Simulation summary

## triclinic HfZrCl8 (P-1), -2.4% biaxial strain in the (100) plane
PBE+D3(BJ) results
remark: doubtful
reciprocal of the direction-averaged inverse hole effective mass: 1.653 m₀

## trigonal GaAlN2 (P3m1), -2% biaxial strain in the (0001) plane
PBEsol results
reciprocal of the direction-averaged inverse hole effective mass: 0.664 m₀
elastic strain energy: 12.84 meV/atom
⟨σ_∥⟩ (tension positive): -9.572 GPa

## monoclinic YScTaNbO8 (P2), -2.4% uniaxial strain along [001]
r2SCAN results
reciprocal of the direction-averaged inverse hole effective mass: 1.895 m₀
elastic strain energy: 5.056 meV/atom
uniaxial normal stress (compression negative): -5.296 GPa

## Pb2SnTiO6 (Pmm2), +2.25% shear strain between [100] and [010]
PBE results
remark: doubtful
reciprocal of the direction-averaged inverse hole effective mass: 0.681 m₀

## orthorhombic HfZr3S8 (Amm2)
PBE results
reciprocal of the direction-averaged inverse hole effective mass: 0.389 m₀

## wurtzite gallium arsenide (P63mc), at 2 GPa
PBE results
reciprocal of the direction-averaged inverse hole effective mass: 0.069 m₀
experiment: GaAs (phase not stated) at ambient pressure: hole mass = 0.082 m_e (smallest effective mass)

## monoclinic GeSi2N4 (Pm), at 3 GPa
LDA results
reciprocal of the direction-averaged inverse hole effective mass: 1.085 m₀

## orthorhombic Zr4GeO10 (Immm)
r2SCAN+D3(BJ)-ATM results
remark: doubtful
reciprocal of the direction-averaged inverse hole effective mass: 0.923 m₀